SrAu2AgAl2, (11-20) film, about 9 Å thick, with Cd for the outermost Ag by HSE06 (remark: doubtful) → work function 3.86 eV
Mn2Ga2Sn (0001) (P-3m1), 5.0 Å thick by PBEsol → work function 4.68 eV
Au5Ag6Ga, (001) film, ~12 Å thick ({110} of the parent tetragonal lattice) by HSEsol → work function 4.65 eV
TaNb2C2 (R-3m), (11-20) surface, 7.8 Å film by rev-vdW-DF2 → work function 3.75 eV